a-InGaZnO₄ (low density, 4.75 g/cc), O atom (bonded to 1 In, 1 Ga and 1 Zn; 3.89 Å from the defect) at interstitial H (charge +1; as a hydroxyl; nearest metals Zn at 2.3 Å, Zn at 2.4 Å, In at 2.6 Å, Zn at 2.7 Å and Ga at 2.9 Å) / r2SCAN meta-GGA (remark: such values missed their lab check; a learned potential made the glass) / oxygen-17 quadrupolar coupling C_Q -5.28 MHz / electric field gradient asymmetry parameter 0.89